Computed values

RuNa₄H₆ (space group R-3c, rhombohedral) was studied in r²SCAN shifted to the HSE06 gap, where its direct absorption edge (α = 1 μm⁻¹) equals 3.79 eV, its theoretical excess of the optical onset over the energy gap equals 0.37 eV, its direct absorption edge (α = 10 μm⁻¹) equals 4.87 eV, its α_dir(589 nm) equals 0.00 per μm and its limiting efficiency of a 0.5-micrometre-thick solar cell based on the direct absorption spectrum equals 0.4 %.
Within r2SCAN, Ti8CN7 (space group Fm-3m) is found to have an interband imaginary permittivity ε″ at 0.5 eV of 69, an interband imaginary permittivity ε″ at 0.75 eV of 21, an interband imaginary permittivity ε″ at 1 eV of 8.5, an interband imaginary permittivity ε″ at 1.25 eV of 4.8, an interband imaginary permittivity ε″ at 1.5 eV of 2.7 and an interband imaginary permittivity ε″ at 2 eV of 2.0.
BaAuZn2 (space group Cmcm) was studied in r2SCAN, where its N(EF) including spin-orbit coupling equals 0.51 per eV per atom.
Within r2SCAN, ReCe₃N₆ (space group Cmc2₁, orthorhombic) is found to have a Ce 5d PDOS at EF (states/eV/Ce atom) of 0.026, a Ce 4f PDOS at EF (states/eV/Ce atom) of 2.05, a Re 5d PDOS at EF (states/eV/Re atom) of 0.092 and a N 2p PDOS at EF (states/eV/N atom) of 0.017.
Within r2SCAN, K3(CO3)F (space group R-3c) is found to have an electric field gradient Vzz at O of -12.5 ×10²¹ V/m², an O-site field-gradient asymmetry parameter of 0.95, an O NQCC (absolute value) of 7.76 MHz, a highest-frequency O NQR line of 2.07 MHz, an electric field gradient Vzz at F of 0.60 ×10²¹ V/m² and a F-site field-gradient asymmetry parameter of 0.00.
AlCuIrNb (space group F-43m, cubic) was studied in r2SCAN, where its B0 equals 213 GPa.
Within r²SCAN shifted to the HSE06 gap, Cs2CaRuH6 (space group P-3m1) is found to have an ordinary index no at 589 nm (E ⊥ c) of 1.84 and a nc(589 nm) of 1.98.
Within r2SCAN, BaNi2Bi2 (space group C2/m) is found to have a Ba 5d PDOS at EF (states/eV/Ba atom) of 0.52, a Ni 3d PDOS at EF (states/eV/Ni atom) of 0.87, a Bi 6s PDOS at EF (states/eV/Bi atom) of 0.027 and a Bi 6p PDOS at EF (states/eV/Bi atom) of 0.53.
Within r2SCAN, Re₃Cu₄CaSr₈O₂₄ (space group Pm-3m, cubic) is found to have an E_hull of 63 meV/atom, a cohesive energy of 5.33 eV atom⁻¹, a ρ_calc of 6.33 g/cc and a heat of formation with spin-orbit effects included of -2.252 eV atom⁻¹.
C16H26NiO2S4 (space group P-1) was studied in r²SCAN+rVV10, where its me* (6° from [100]) equals 6.0 m_0 and its electron effective mass along a direction 17° from [111] equals 20 m_0.
Within r2SCAN, AlGa₃Au₄La₂ (space group P-4m2, tetragonal) is found to have an average Bader volume of La of 22.4 Å3, an average Bader volume of Au of 26.7 Å3, an average Bader volume of Ga of 15.7 Å3 and an average Bader volume of Al of 9.3 Å3.
Within r2SCAN, MnAl (space group I41/amd) is found to have a magnetization M of 1.50 μ_B/atom.
Within r2SCAN, IrCoV₆ (space group Pm-3, cubic) is found to have a Co NQCC (absolute value) of 0.964 MHz and a highest-frequency Co NQR line of 0.192 MHz.
Within r2SCAN, GaInZnMg₂ (space group P2₁/m, monoclinic) is found to have a resistivity–mean free path product along the worst axis of 20.1 ×10⁻¹⁶ Ω m².
Within r²SCAN+U, InV2O5 (space group Cmcm) is found to have a plasma energy ħω_p of 1.56 eV, a Fermi-surface rms average of vF of 2.41 ×10⁵ m/s, a figure of merit ρ0λ of 50.8 ×10⁻¹⁶ Ω m², a ħω_p,min of 0.29 eV, a plasma frequency along the direction where it is highest of 2.66 eV and an electrical resistivity times electron mean free path (ρ·λ) for transport along the best axis of 17.4 ×10⁻¹⁶ Ω m².
Within r2SCAN, Ni2MnSi (space group I-4m2) is found to have a maximum spin moment within an atomic sphere of 3.38 μB.